Calculated properties

Crystal	Space group	Case	Theory	Remark	Result
one O atom filling a single Ir vacancy 2.3 Å beneath the Al/Ir-terminated (110) facet of IrAl	-	O relaxes off the site	rev-vdW-DF2	this method missed its lab check on pure metals; metastable, as the impurity lies over 1 eV lower away from the site	formation energy of substitutional O on the Ir site relative to H2O(g) − H2(g) and Ir(s) 1.93 eV; energy change on moving the impurity to this site from an equivalent site 4.4 Å below the surface -0.30 eV
amorphous phase of In-Ga-Zn-O with 2:1:2 cation stoichiometry	-	O atom (bonded to 3 In and 1 Ga at 1.87 to 2.60 Å), defect-free, quenched sample 2	LAK on r2SCAN geometries	such values missed their lab check; a learned potential made the glass	electric quadrupole coupling constant C_Q of the O-17 nucleus 2.19 MHz
CH3CH2OH(ads) → CH3CHOH(ads) + H(ads) on Mo(110) at a Br precoverage of 5.3 nm⁻²	-	1.12 nm² cell	harmonic transition-state theory on RPBE//rev-vdW-DF2	the layer rearranges into a higher form than its reference, and a lower one may exist; the barrier may be too high, as the path starts above the reactants' lowest state	log₁₀ of the forward rate constant k_f (s⁻¹) at 200 °C -0.5; log₁₀ of the forward rate constant k_f (s⁻¹) at 300 °C 1.6; log₁₀ of the forward rate constant k_f (s⁻¹) at 400 °C 3.1; log10(k_rev/s⁻¹) at 300 °C, per site at unit coverages 6.8
Pca2₁ HfO2 with an uncompensated oxygen-vacancy concentration of 3.12% of the O sublattice	-	(001) film at -2% biaxial strain, Hf32O62 cell	PBEsol	not checked against measurements	a 5.123 Å; cell parameter b 4.914 Å; c lattice parameter 5.094 Å
monoclinic Ga2O3	-	erbium at the gallium position (Er_Ga), octahedral Ga site, neutral, 1e20 defects/cm³	r2SCAN + T-matrix and Boltzmann transport	this method missed its lab check	average phonon-defect scattering rate at 1.5 THz 7.3 ns⁻¹; average phonon-defect scattering rate at 2 THz 120 ns⁻¹; average phonon-defect scattering rate at 3 THz 98 ns⁻¹; average phonon-defect scattering rate at 4 THz 62 ns⁻¹; average phonon-defect scattering rate at 6 THz 54 ns⁻¹
(001)-oriented ferroelectric BaTiO3 film (P4mm) sandwiched between short-circuited cobalt-terminated CoAl(001) electrodes	-	16 cation planes thick, ending in TiO2 below and BaO above, CsCl-type CoAl strained to fit the film, abrupt single-domain model, polarized away from the top interface	HSE06 band edges on the r2SCAN+rVV10 line-up	this method missed its lab check; sensitive to spin; carriers spilled into the film in r2SCAN+rVV10, so barriers and fields reflect a pinned band edge, not the interface	E_C − E_F at the interface that the polarisation points away from 0.92 eV; electron injection barrier at the electrode to which the polarization points 0.33 eV; E_F − E_V at the interface that the polarisation points away from 2.40 eV; φ_Bp at the interface where P points from the film into the electrode 2.99 eV
amorphous SiO2 surface bearing 4.1 OH groups per nm²	-	reaction O-H* + HfCl4 → O-HfCl3* + HCl at a full inhibitor layer of (dimethylamino)trimethylsilane (bound by SiMe3(NMe2) + H* → SiC3H9* + C2H7N; 2.8 per nm²), 1.45 nm² cell, gas at 10 Pa	transition-state theory on optB88-vdW//r2SCAN+rVV10	not checked against measurements; one patch of a glass that a learned potential made; the slab has a lower form; with estimated vibrations	log10 of the net turnover frequency in s⁻¹ at 150 °C, neglecting competing reactions -8.5; log10 of the net turnover frequency in s⁻¹ at 250 °C, neglecting competing reactions -7.1; log10 of the net turnover frequency in s⁻¹ at 350 °C, neglecting competing reactions -6.1
SrTiO3 (perovskite, 4 f.u. cell, 1 Hf in place of Ti)	-	(001) film clamped to the lattice of LaNiO3, space group P4, pseudocubic axes a ≤ b	LDA	not checked against measurements; for one orientation of the dopants; the cell is polar, so this may be a frozen ferroelectric's response; omits the quantum motion that keeps real SrTiO3 non-polar; includes local shifts around the defects	polarization P from ionic displacements and formal charges 13.9 μC/cm2
Nb1 Rh3	P6_3/mmc, #194	-	PBEsol	not checked against measurements	resistivity–mean free path product for transport along a, constant-λ approximation 9.87 ×10⁻¹⁶ Ω m²; product of bulk resistivity and electron mean free path for current along c, with constant mean free path 7.99 ×10⁻¹⁶ Ω m²; direction-averaged ρ₀λ product (constant mean free path approximation) 9.15 ×10⁻¹⁶ Ω m²
the reaction CH2CH* + O* → C2H2* + OH* on Ni(111)	-	-	rev-vdW-DF2	not checked against measurements	ΔE_rxn (species adsorbed separately) -0.46 eV
Si	Fd-3m, #227	Ga substituting for Si at an intrinsic stacking fault (ISF) on (111), charge 0, with its carrier, as in a heavily doped crystal	HSE06 on r2SCAN geometries (VASP)	not checked against measurements; the cell has little or no gap; may be wrong, to judge by measurements	ΔE_seg (site adjacent to the fault plane, nearest position, negative = segregation favored) -0.132 eV
neutral H atom interacting with a neutral Kr atom in vacuum	-	lowest electronic state found, classical scattering by the repulsive part of the potential, by centre-of-mass energy	scalar-relativistic CCSD(T)	not checked against measurements	diffusion cross-section Q⁽¹⁾ at E = 100 eV 1.01 Å²; diffusion cross-section Q⁽¹⁾ at E = 300 eV 0.432 Å²; diffusion cross-section Q⁽¹⁾ at E = 1000 eV 0.146 Å²; diffusion cross-section Q⁽¹⁾ at E = 3000 eV 0.0464 Å²
alpha-Al2O3	-	missing aluminum atom (v_Al), in its lowest form at each charge	HSE06	not checked against measurements	hydrostatic strain-induced shift in formation energy for charge state q = -3 at ΔV/V = -1.5%, with E_F at the valence band maximum 148 meV; hydrostatic strain-induced shift in formation energy for charge state q = -3 at ΔV/V = +1.5%, with E_F at the valence band maximum -162 meV; formation enthalpy change of the defect in charge state -3 with -2% equibiaxial strain in the (001) plane, Fermi energy at the valence-band edge -59 meV; formation enthalpy change of the defect in charge state -3 with +2% equibiaxial strain in the (001) plane, Fermi energy at the valence-band edge -706 meV; formation energy at -1% strain under [100] uniaxial stress relative to the unstrained crystal, charge state -3, energetically most favourable orientation, Fermi level at the valence band maximum -7 meV; formation energy at +1% strain under [100] uniaxial stress relative to the unstrained crystal, charge state -3, energetically most favourable orientation, Fermi level at the valence band maximum -122 meV
an isolated pair of neutral Zr and Re atoms	-	lowest electronic state found, relative to the separate atoms	scalar-relativistic LDA	not checked against measurements; lacks spin-orbit coupling, which matters here	interatomic potential at 1.8 Å -4.464 eV; interatomic potential at 2 Å -6.362 eV
amorphous phase of In-Ga-Zn-O with 1:2:1 cation stoichiometry	-	O atom (bonded to 2 Ga and 1 Zn; 2.84 Å from the defect) at interstitial H (charge +1; as a hydroxyl; nearest metals Zn at 2.4 Å, Zn at 2.5 Å, Zn at 2.7 Å, Ga at 3.1 Å and Ga at 3.1 Å)	r²SCAN	such values missed their lab check; a learned potential made the glass	electric quadrupole coupling constant C_Q of the O-17 nucleus 4.94 MHz; EFG tensor asymmetry 0.81
clean p(2×2) Ge(100) with tilted (buckled) surface dimers and adsorbed Cl2	-	coverage 0.78 per nm², reacted: split into 2 × Cl (on Ge), 1 Cl-Cl bond opened	r2SCAN+rVV10	-	nonlocal dispersion component of E_ads -0.17 eV
β-SiC	-	chromium at the carbon position (Cr_C), charge +1, 3 unpaired electrons, Cr relaxed off the site, like an interstitial beside a vacancy, no free-carrier scattering	HSE06 (partly with r2SCAN force constants) + T-matrix and Boltzmann transport	the same calculation in r2SCAN missed its lab check on dopants that give free carriers; the defect's scattering is probably a little low; leaves out scattering by the defect's spin or reorientation; may not be converged in the phonon mesh; rough, as it's largely extrapolated to long waves	κ_L at 300 K with 1 × 10²¹ defects/cm³ 69.0 W/m-K
reaction Hhfac* → hfac* + H* on Rh(211)	-	Hhfac: hexafluoroacetylacetone (enol), hfac: hexafluoroacetylacetonate	harmonic transition-state theory on r2SCAN+rVV10//rev-vdW-DF2	the same calculation in rev-vdW-DF2 missed its lab check on barriers; the slab's lower magnetic state isn't used	log₁₀ of the forward rate constant k_f (s⁻¹) at 200 °C 4.9; log₁₀ of the forward rate constant k_f (s⁻¹) at 300 °C 6.4; log₁₀ of the forward rate constant k_f (s⁻¹) at 400 °C 7.4; log10(k_rev/s⁻¹) at 300 °C, per site at unit coverages 2.8; log10 of the probability of reaction per surface impingement from the gas at 300 °C 0.0
PFBr⁺ + F + 2e⁻ channel in electron ionization of gaseous PF2Br	-	-	ωB97M-V//ωB97X-D3(BJ)	not checked against measurements	thermochemical threshold E_th(0 K) 13.80 eV
amorphous Ta2O5 with 4.7 OH per nm²	-	full inhibitor layer of (dimethylamino)trimethylsilane (bound by SiMe3(NMe2) + H* → SiC3H9* + C2H7N), 1.27 nm² cell, 3.9 molecules per nm²	r2SCAN+rVV10	one patch of a glass that a learned potential made; the slab has a lower form	maximum opening diameter after the weakest-bound molecule is lost 2.6 Å; projected vdW area of the molecules per unit surface area, overlaps counted once 0.99; maximum pinhole diameter 0.5 Å; average elevation of the molecules' outermost atoms above the surface 3.3 Å
As1 In1	F-43m, #216	cleavage fracture on (110) planes, cut between atomic planes 2.16 Å apart, with In and As outermost on both sides	r²SCAN	on a k-mesh that may miss the band edges	theoretical E_g (rigid opening δ = 0.15 Å) 0.00 eV; theoretical E_g (rigid opening δ = 0.3 Å) 0.00 eV; theoretical E_g (rigid opening δ = 0.45 Å) 0.00 eV; theoretical E_g (rigid opening δ = 0.6 Å) 0.00 eV; theoretical E_g (rigid opening δ = 0.65 Å) 0.00 eV; theoretical E_g (rigid opening δ = 0.8 Å) 0.07 eV
HfO2 in the tetragonal P42/nmc structure with Lu replacing 18.8% of the cations, charge-balanced by vacancies on 4.69% of the O sites	-	stress-free, one quasi-random Hf26Lu6O61 cell	HSE06	not checked against measurements; the tetragonal cell is distorted, and is tetragonal only on average; nearer to cubic than to tetragonal	min(a_pc, b_pc, c_pc) 5.112 Å; intermediate pseudo-cubic cell parameter 5.115 Å; max(a_pc, b_pc, c_pc) 5.116 Å
Ga1 N1	-	tin at the gallium position (Sn_Ga), in its lowest form at each charge	DD-r2SCAN	not checked against measurements	relaxation volume ΔV_rel of the +1 charge state, Fermi energy at the valence band edge 6.7 Å3; defect relaxation volume in charge state +1 at E_F = E_CBM 12.7 Å3; gradient of formation energy against tensile biaxial strain, (001) plane, charge +1, p-type limit (E_F at VBM) -166 meV/%; dE_f/dε (uniaxial stress ∥ [100], tensile ε > 0, q = +1, E_F = E_VBM) -56 meV/%
gaseous HfF3(NH2)⁺	-	doublet, cation of: amidotrifluorohafnium	ωB97X-D3(BJ)	-	Hirshfeld charge on Hf 1.21 e; Hirshfeld charge per F atom -0.21 e; net Hirshfeld charge on the amido (NH2) group 0.43 e; Hf Hirshfeld spin population 0.04; per-atom F Hirshfeld spin population 0.01; sum of Hirshfeld atomic spin populations over the amido ligand 0.95
gas-phase dissociative ionization e⁻ + SiH2(iBu) → SiH(iBu) + H⁺ + 2 e⁻	-	-	r2SCAN-D4//ωB97X-D3(BJ)	not checked against measurements	thermochemical threshold E_th(0 K) 16.72 eV
a single Co adatom on monolayer WSe2	-	unreacted with the surface	rev-vdW-DF2	the same calculation in r2SCAN+rVV10 missed its lab check	E_bind vs. free atom (> 0 if bound) 2.08 eV
amorphous In-Ga-Zn oxide (In:Ga:Zn = 10:1:1)	-	O atom (of a hydroxyl; neighbours In at 2.12 Å (which has 6 O), In at 2.20 Å (5 O); H at 0.968 Å; 0.97 Å from the defect) at an O vacancy holding two H (charge +2; as one H on metal and a hydroxyl; the missing O was bonded to 3 In; nearest metals In at 1.8 Å, In at 2.3 Å, In at 2.3 Å, In at 3.2 Å and In at 3.6 Å)	LAK ΔSCF on r2SCAN geometries	a learned potential made the glass; without the cell's charged background, about 0.2 eV higher per unit of positive charge	O 1s core-level binding energy shift relative to the O average in the defect-free film 1.85 eV
zinc blende GaN with Mg on 16.7% of the cation sites and Hf on 16.7% of the cation sites	-	stress-free, one quasi-random Ga32Mg8Hf8N48 cell	HSE06 on r2SCAN+rVV10 geometries	this method missed its lab check	theoretical energy gap (counting any defect levels) 3.11 eV
bare TiN(100)	-	reaction [C6H6N]* + Ru(C6H6)(chd) → [C6H6N]Ru(C6H6)* + chd (Ru(C6H6)(chd) = (benzene)(1,3-cyclohexadiene)ruthenium) at a full inhibitor layer of aniline (bound by aniline → C6H6N* + ½ H2; 4.5 per nm²), 1.78 nm² cell, gas at 10 Pa	transition-state theory on optB88-vdW//r2SCAN+rVV10	not checked against measurements; from a constrained structure, not a true saddle; the final products' energy is unknown; with estimated vibrations	log10 of the net turnover frequency in s⁻¹ at 150 °C, neglecting competing reactions -58.8; log10 of the net turnover frequency in s⁻¹ at 250 °C, neglecting competing reactions -47.8; log10 of the net turnover frequency in s⁻¹ at 350 °C, neglecting competing reactions -40.3
C	Fd-3m, #227	in uniaxial strain normal to (110), lateral lattice held	r²SCAN	-	σ_true at 18% tensile strain 113.4 GPa
adsorbed CO on the (110) surface of tungsten	-	1.14 nm² cell	RPBE//rev-vdW-DF2	a forced packing, past saturation	coverage-averaged adsorption energy at 17.6/nm², per adsorbate, negative when stable -0.34 eV
unmodified (-111) face of monoclinic-phase HfO2	-	reaction Hf* + 2 Al(C2H5)3(g) → [2 Al in Hf's place, with 2 C2H5 adsorbed]* + Hf(C2H5)4(g) at a top Hf atom (originally bonded to 6 O), 1.31 nm² cell	ωB97M-V//r2SCAN+rVV10	not checked against measurements; a state may be metastable	energy change of the conversion reaction -0.74 eV